We ran PBE0-D3(BJ)//ωB97X-D3(BJ) on the dissociative attachment of a free electron to SiHFClBr (gas phase, products SiHClBr⁻ and F) (remark: not checked against measurements) and found that its thermochemical threshold energy at 0 K is 3.96 eV. When a +2 charged peroxide defect (self-trapped holes) in melt-quenched amorphous InGaZnO4 (270 K/ps) (at most a few Å from an O site at E_VBM, starting coordination 3 × Zn (r = 1.94, 1.99, 2.00 Å) + 1 × In (r = 2.22 Å)) is calculated with HISS (remark: a learned potential made the glass; not checked against measurements, and a related check on crystals missed; a single hole may be bound too weakly; one site in one model; includes a lasting rearrangement of the glass), the effective correlation energy U is -1.11 eV. When RhCp(CO)2 adsorbed on Rh(111) precovered with 1.9 (Cp) per nm² (simulation cell of 1.57 nm² in the surface plane) is calculated with rev-vdW-DF2, the net Bader charge on the adsorbate is -0.35 e, the work function change on adsorption is 0.03 eV and the highest harmonic wavenumber of the adsorbate is 3159 cm-1. We ran ωB97M-V/SMD//B3LYP-D4 with 12 explicit outer waters and a learned potential's vibrations on the aqueous conversion of [Fe(CH3N5)2(OH)2(H2O)2]⁺ (octahedral, sextet, ligand bound by 2 ring N, protonated at ring N ×2) to [Fe(CH2N5)(CH3N5)(OH)(H2O)3]⁺ (octahedral, sextet, ligand bound by 2 ring N, protonated at ring N) (balanced by liquid water; ligand, in any protonation state: 5-aminotetrazolate) (remark: not checked against measurements; unsure by about 10 kJ/mol) and found that its standard Gibbs energy change at 25 °C is 3.0 kJ/mol. We ran r²SCAN on r²SCAN+rVV10 geometries on a C atom (in C13H17HfO; bonded to 3 C and Hf; one of 2 alike) of the adsorbed product of the step N-H* + Hf(MeCp)2Me(OMe) → N-Hf(MeCp)2(OMe)* + CH4 on β-Si3N4(0001) with 6.0 NH2 and 6.0 NH per nm² (coverage 0.67 per nm²) (remark: the product may have lower forms) and found that its Bader charge of C (ground state) is -0.13 e, its Bader charge of C (with the core hole, counting its charge) is -1.25 e, its adsorbate's gain of Bader electrons with the core hole (which overstates the charge transfer) is 0.13 and its range of the initial-state C 1s shifts over the like atoms (highest less lowest) is 0.08 eV. When RhIn3 (space group P42/mnm, #136) (r2SCAN-relaxed structure) is calculated with r²SCAN + spin-orbit coupling, the ballistic conductance per area (across the (001) plane) is 0.210 ×10¹⁵ S/m², the ballistic conductance per area (across the (100) plane) is 0.168 ×10¹⁵ S/m², the ballistic conductance per area (across the (110) plane) is 0.160 ×10¹⁵ S/m², the ballistic conductance per area (across the (101) plane) is 0.184 ×10¹⁵ S/m² and the ballistic conductance per area (across the (111) plane) is 0.179 ×10¹⁵ S/m². We ran PBEsol on the Σ3 (110) twist grain boundary in rock-salt TaC (remark: not checked against measurements) and found that its grain boundary energy is 2.929 J/m². We ran r2SCAN on interstitial Cr at the extrinsic stacking fault on (111) in Si (space group Fd-3m, #227) (charge state +1) and found that its Bader charge of Cr (on the lowest site in or beside the fault) is 0.76 e, its distance from Cr to its nearest atom (on the lowest site in or beside the fault) is 2.469 Å, its Bader charge of Cr (far from the fault) is 0.76 e and its distance from Cr to its nearest atom (far from the fault) is 2.471 Å. We ran transition-state theory on r²SCAN+rVV10 on trichloro(cyclopentadienyl)hafnium adsorbed on a full inhibitor layer of acetylacetone (enol) (bound by Hacac → C5H7O2* + ½ H2; 2.5 per nm²) on bare (0001) face of ruthenium (lateral cell area: 1.57 nm²) (remark: not checked against measurements; with estimated vibrations) and found that its Arrhenius activation energy of molecular desorption (250 °C) is 0.65 eV, its log10 of the prefactor of molecular desorption in s⁻¹ (250 °C) is 17.8, its log10 of the rate constant of molecular desorption in s⁻¹ (150 °C) is 10.0, its log10 of the rate constant of molecular desorption in s⁻¹ (250 °C) is 11.5 and its log10 of the rate constant of molecular desorption in s⁻¹ (350 °C) is 12.5. When gaseous MeCp⁻ (singlet, anion of: methylcyclopentadienyl radical) is calculated with ωB97X-D3(BJ), the Hirshfeld charge on the CH3 group is -0.07 e, the Hirshfeld charge on the C atom that bears no H is -0.15 e and the Hirshfeld charge on each CH group is -0.19 e. We ran HSE06 on interstitial H near the interface of amorphous HfO2 on amorphous In3GaZn2O8 (6.2 Å into the amorphous HfO2 from interface 2, bonded to 1 O at charge +1, bonded to 3 Hf at charge -1) (remark: one site in one model; the H stays a proton, with its electrons on the stack's own atoms; a charge may be bound only by the small cell; this method missed its lab check) and found that its isotropic Hf-177 hyperfine coupling of the atom with the most spin (charge state 0) is 57.5 MHz. When Au adatom, Se side, on free-standing monolayer Janus 2H-MoSSe is calculated with HSE06 (remark: such sites, shapes and spins missed their lab check), the height of the Au atom above the sheet's outer atomic plane (charge 0) is 2.23 Å, the Bader charge of the Au atom (charge 0) is -0.06 e, the net spin moment (charge -1) is 0.0 μB, the distance from the Au atom to its nearest neighbour, Se (charge -1) is 2.92 Å, the height of the Au atom above the sheet's outer atomic plane (charge -1) is 2.29 Å and the Bader charge of the Au atom (charge -1) is -0.39 e.